Simulation summary

We ran r2SCAN+D3(BJ) on TiSSe in Pmn21 (on the lattice of SnSSe) and found that its mean distance to the nearest neighbour is 2.439 Å and its mean distance from the Ti site to its 6 nearest neighbours is 2.553 Å. When TiSi3C4 in Amm2, No. 38 (+2% biaxial strain in the (001) plane, other dimensions held) is calculated with r2SCAN, the mean distance to the nearest neighbour is 1.927 Å, the shortest distance from C to its first shell of neighbours is 1.902 Å and the longest distance from C to its first shell of neighbours is 2.040 Å. When Ga6N2P3As in P3m1, No. 156 (+3% biaxial strain in the (0001) plane, other dimensions held) is calculated with r2SCAN, the mean distance to the nearest neighbour is 2.199 Å, the shortest distance from N to its first shell of neighbours is 1.951 Å and the longest distance from N to its first shell of neighbours is 2.242 Å. When ZrNb3C2P2 in P3m1, No. 156 (on the lattice of TiNb3C2P2) is calculated with r2SCAN, the mean distance to the nearest neighbour is 2.294 Å and the mean distance from the Zr site to its 3 nearest neighbours is 2.267 Å. We ran HSE06 on NaMoAl2F6 in Fm-3m, No. 225 (on the lattice of NaMoTl2F6) and found that its mean distance to the nearest neighbour is 2.285 Å and its mean distance from the Al site to its 12 nearest neighbours is 3.083 Å. When W4Ni3 in P6/mmm, No. 191 (on the lattice of Ta4Ni3) is calculated with r2SCAN, the mean distance to the nearest neighbour is 2.540 Å and the mean distance from the W site to its first shell of neighbours is 2.887 Å. When Cr3Mo2WB6 in C2, No. 5 (on the lattice of Ta3Mo2WB6) is calculated with r2SCAN, the mean distance to the nearest neighbour is 2.101 Å and the mean distance from the Cr site to its 7 nearest neighbours is 2.368 Å. When Sr3Zn2P4 in C2/m (on the lattice of Ba3Zn2P4) is calculated with r2SCAN, the mean distance to the nearest neighbour is 2.708 Å and the mean distance from the Sr site to its 12 nearest neighbours is 3.429 Å.